r2SCAN meta-GGA predicts that CN [Pnnm] has an averaged LO-phonon energy E_LO of 136 meV.

r2SCAN meta-GGA gives LiTa₃O₈ [C2/c] an averaged LO-phonon energy E_LO of 83 meV.

r2SCAN+rVV10 and r2SCAN predicts that Zn₄TeSe₃ [R3m] has an averaged LO-phonon energy E_LO of 29 meV.

r2SCAN meta-GGA predicts that LaTeF [P6₃/mmc] has an averaged LO-phonon energy E_LO of 27 meV.

r2SCAN+rVV10 and r2SCAN predicts that Ba2Zr3S8 [C2/m] has an averaged LO-phonon energy E_LO of 36 meV.

r2SCAN+rVV10 and r2SCAN predicts that tetragonal bismuth oxychloride has an averaged LO-phonon energy E_LO of 39 meV.

r2SCAN+rVV10 and r2SCAN predicts that Ca₅Sn₂As₆ [Pbam] has an averaged LO-phonon energy E_LO of 26 meV.

r2SCAN meta-GGA gives CuInZrSe₂S [Cmcm] an averaged LO-phonon energy E_LO of 20 meV.

r2SCAN+rVV10 and r2SCAN gives Ba₃SeS₂ [P-3m1] an averaged LO-phonon energy E_LO of 28 meV.

r2SCAN+rVV10 and r2SCAN predicts that MoO3-II [P21/m] has an averaged LO-phonon energy E_LO of 83 meV.

r2SCAN+rVV10 and r2SCAN gives MgCd₃Se₄ [P-43m] an averaged LO-phonon energy E_LO of 27 meV.

r2SCAN+rVV10 and r2SCAN predicts that Ag₃TaS₄ [P-43m] has an averaged LO-phonon energy E_LO of 39 meV.